[r2SCAN-D4/SMD//B3LYP-D4] HF₂⁻-induced rupture of the Ge–H bond of GeH₃-H in aqueous media, 1 M etchant, +3 explicit H2O, direct reaction, no adduct formed (remark: this method missed its lab check; the change with temperature is unreliable; ωB97M-V's barriers for Ge and SiGe are far above those from measured etch rates): log10 of the pseudo-first-order Eyring rate constant per bond in s⁻¹ at 80 °C and 1 mol/L etchant = -5.3